Computed values

compound & space group & case & method & remark & formation energy [eV] \\
\hline
Cr₂RhN & P6̄m2 & neutral Rh monovacancy (VRh), 36-atom cell, from the pure elements & HSE06 & doubtful: it includes the strain energy of another functional's geometry & 3.50 \\
Si₉C & I4̄ & neutral F in an interstitial position (Fᵢ), 30-atom cell, Si-rich & HSE06 & doubtful: it includes the strain energy of another functional's geometry & -1.37 \\
Ti₅Nb₂C₆N & P1 & neutral Ti monovacancy (VTi) (site 5 of 5), 28-atom cell, from the pure elements & PET-OMAD-S (machine-learned potential) & - & 7.26 \\
YScSb₂ & P3̄m1 & neutral native Sb interstitial (Sbᵢ), 36-atom cell, from the pure elements & optB86b-vdW & doubtful: it includes the strain energy of another functional's geometry & 2.07 \\